{"compound": "AgNiF6", "space_group": "P-1", "system": "(111) surface", "method": "r2SCAN+U+rVV10", "remark": "perhaps lowered by a distortion", "surface formation energy [J m-2]": 1.01}
{"compound": "cubic Bi2O3 (bismuth(III) oxide)", "space_group": "Pa-3, No. 205", "method": "r2SCAN", "mass density [g cm⁻³]": 8.49, "cohesive energy [eV/atom]": 3.87, "measured": "Bi2O3 (P21/c): cohesive energy 3.61 eV per atom (heats of formation); Bi2O3 (α (bismite), P21/c): density 9.371 g/cm³ (X-ray)"}
{"compound": "rhombohedral LiCuO2", "space_group": "R-3m, No. 166", "method": "r2SCAN+U+rVV10", "mass density [g cm⁻³]": 5.03, "E_compound − E_competing phases [meV/atom]": -36}
{"compound": "rhombohedral LiV6O7", "space_group": "R-3m, No. 166", "method": "r2SCAN", "magnetic moment [μB/atom]": 0.00}
{"compound": "MnGeO3", "space_group": "I41/a", "system": "ion: Cu, by: interstitial, directions: 1", "method": "HSE06 (on a learned potential's structures, which DFT didn't relax again where its forces were small, with any size correction from that potential's own relaxations, and in HSE06's lattice)", "copper interstitial migration energy along the most favorable pathway (HSE06) [eV]": 0.6}
{"compound": "monoclinic AcNi2As2", "space_group": "P21/m, No. 11", "method": "r2SCAN", "magnetic moment [μB/atom]": 0.00}
{"compound": "rhombohedral GaHfSe3", "space_group": "R-3, No. 148", "method": "r2SCAN+D4", "atomic volume [A^3/atom]": 25.0}
{"compound": "triclinic Ca15Ge17O48", "space_group": "P1, No. 1", "method": "r2SCAN", "mass density [g cm⁻³]": 4.45, "cohesive energy [eV/atom]": 5.38}